| formula | space group | functional | result | observed |
|---|---|---|---|---|
| Ba2BiI | No. 166 | r²SCAN+rVV10 | magnetization M 0.00 μ_B/atom | - |
| Ba2PI | R-3m | r²SCAN+rVV10 | density ρ 4.50 g/cm3; energy relative to competing phases -84 meV atom⁻¹; cohesive energy (E_coh) 4.07 eV atom⁻¹ | density 4.48 g/cm³ (anti-α-NaFeO2 type) |
| Ti2Rh5Al | Pbam | DFT (r2SCAN) | bulk modulus 231 GPa | - |
| vacancy-ordered double perovskite Rb2TiBr6 | - | r²SCAN+rVV10 | density ρ 4.13 g/cm3; energy relative to competing phases -68 meV atom⁻¹; cohesive energy (E_coh) 3.43 eV atom⁻¹ | - |
| defect stannite ZnGa2Se4 | - | DD-RSH-CAM with spin-orbit coupling | calculated excess of the smallest direct bandgap over the fundamental bandgap at the DD-RSH-CAM level 0.00 eV | - |
| Ba2SbBr | R-3m | r²SCAN+rVV10 | modulus of elasticity in shear 14 GPa; Young's modulus 36 GPa | - |
| AgIn2Te3I | No. 8 | r²SCAN+rVV10 | magnetization M 0.00 μ_B/atom | - |
| MgIn2S4 | No. 121 | DFT (r2SCAN) | calculated minimum direct band gap 2.20 eV | - |